Sc<sub>2</sub>Ir<sub>2</sub>O<sub>7</sub> (Fd-3m, cubic), neutral O self-interstitial, 44-atom cell, from the pure elements; r2SCAN+D3(BJ)-ATM; formation energy E<sub>f</sub>: 1.19 eV
pentlandite-type FeCo<sub>8</sub>S<sub>8</sub>, neutral vacant Co site, 34-atom cell, from the pure elements; HSE (remark: doubtful: it includes the strain energy of another functional's geometry); formation energy E<sub>f</sub>: 0.19 eV
Nb<sub>2</sub>Mn<sub>3</sub>Rh (P6<sub>3</sub>/mmc, hexagonal), neutral Nb-on-Rh antisite defect, 36-atom cell, from the pure elements; PET-OMat-S (machine-learned potential); formation energy E<sub>f</sub>: 1.30 eV
In<sub>5</sub>Al<sub>3</sub>Sb<sub>8</sub> (Cm, monoclinic), neutral vacant In site (site 4 of 5), 48-atom cell, from the pure elements; GGA-PBEsol; formation energy E<sub>f</sub>: 1.88 eV
Mg<sub>4</sub>Rh<sub>2</sub>PtAu (R-3m, rhombohedral), neutral vacant Rh site, 32-atom cell, from the pure elements; HSE (remark: doubtful: it includes the strain energy of another functional's geometry); formation energy E<sub>f</sub>: 1.36 eV
SrMg<sub>8</sub>Ir<sub>4</sub> (I4/mmm, tetragonal), neutral Mg self-interstitial, 52-atom cell, from the pure elements; SCAN+rVV10 (remark: doubtful: it includes the strain energy of another functional's geometry); formation energy E<sub>f</sub>: 1.90 eV
TaNbAsP (Cc, monoclinic), neutral vacant Nb site (site 1 of 2), 32-atom cell, from the pure elements; r2SCAN+rVV10; formation energy E<sub>f</sub>: 4.30 eV
Co<sub>2</sub>PtCu<sub>12</sub>Al (C2/m, monoclinic), neutral Al-on-Cu antisite defect (next to 1 Al, 3 Co and 8 Cu), 32-atom cell, from the pure elements; r²SCAN (remark: doubtful); formation energy E<sub>f</sub>: -0.69 eV
HfZr<sub>2</sub>N<sub>3</sub> (P-6m2, hexagonal), neutral Zr-on-Hf antisite defect, 48-atom cell, from the pure elements; HSE (remark: doubtful: it includes the strain energy of another functional's geometry); formation energy E<sub>f</sub>: -0.13 eV
GeSi<sub>12</sub>C<sub>3</sub> (P1, triclinic), neutral vacant Si site (site 4 of 12), 32-atom cell, from the pure elements; MACE-MPA-0 (machine-learned potential); formation energy E<sub>f</sub>: 0.26 eV
Mg<sub>3</sub>Pd<sub>12</sub>Ag (P4/mmm, tetragonal), neutral vacant Mg site (site 1 of 2), 32-atom cell, from the pure elements; OFR2 (remark: doubtful: it includes the strain energy of another functional's geometry); formation energy E<sub>f</sub>: 3.27 eV
copper aluminum telluride, neutral vacant Te site (site 1 of 2) in a sheet, 36-atom cell, from the pure elements; GGA-PBEsol; formation energy E<sub>f</sub>: 1.52 eV
CaYAgS<sub>3</sub> (P2<sub>1</sub>/m, monoclinic), neutral vacant Ag site, 24-atom cell, from the pure elements; LAK (remark: doubtful: it includes the strain energy of another functional's geometry); formation energy E<sub>f</sub>: 0.38 eV
SrLaAuIn (F-43m, cubic), neutral vacant In site, 32-atom cell, from the pure elements; GGA-PBEsol; formation energy E<sub>f</sub>: 0.79 eV
CsHgAlF<sub>6</sub> (P312, trigonal), neutral Hg self-interstitial, 27-atom cell, from the pure elements; LDA (remark: doubtful: it includes the strain energy of another functional's geometry); formation energy E<sub>f</sub>: 0.54 eV
Ga<sub>3</sub>Al<sub>5</sub>N<sub>7</sub>P (P3m1, trigonal), neutral P-on-Ga antisite defect (site 3 of 3), 48-atom cell, from the pure elements; BLYP (remark: doubtful: it includes the strain energy of another functional's geometry); formation energy E<sub>f</sub>: 3.18 eV
MnAlB (C2/m, monoclinic), neutral vacant Al site, 36-atom cell, from the pure elements; r²SCAN; formation energy E<sub>f</sub>: 2.42 eV
Mg<sub>3</sub>Rh<sub>3</sub>Ge (R-3m, rhombohedral), neutral vacant Mg site, 28-atom cell, from the pure elements; HSE (remark: doubtful: it includes the strain energy of another functional's geometry); formation energy E<sub>f</sub>: 2.77 eV
V<sub>3</sub>Mo<sub>3</sub>Sn<sub>2</sub> (R32, rhombohedral), neutral Mo-on-Sn antisite defect, 32-atom cell, from the pure elements; HSE (remark: doubtful: it includes the strain energy of another functional's geometry); formation energy E<sub>f</sub>: 0.68 eV
W<sub>2</sub>IrPt (P4/mmm, tetragonal), neutral Pt-on-W antisite defect, 36-atom cell, from the pure elements; GGA-PBEsol (remark: doubtful); formation energy E<sub>f</sub>: 0.19 eV
HfPtNiZn (F-43m, cubic), neutral Pt-on-Hf antisite defect, 32-atom cell, from the pure elements; r²SCAN; formation energy E<sub>f</sub>: 1.75 eV
Ag9Zn2Ga (P4/mmm), neutral Zn vacancy, 24-atom cell, from the pure elements; r²SCAN; formation energy E<sub>f</sub>: 0.64 eV
In<sub>2</sub>GaAs<sub>3</sub> (Pm, monoclinic), neutral In-on-Ga antisite defect (site 1 of 2), 24-atom cell, from the pure elements; r2SCAN+SOC (remark: doubtful: it includes the strain energy of another functional's geometry); formation energy E<sub>f</sub>: 0.10 eV
Au<sub>5</sub>Ag<sub>4</sub>In<sub>3</sub> (Cm, monoclinic), neutral Au-on-Ag antisite defect (next to 3 Ag, 6 Au and 3 In), 36-atom cell, from the pure elements; BLYP (remark: doubtful: it includes the strain energy of another functional's geometry); formation energy E<sub>f</sub>: 0.01 eV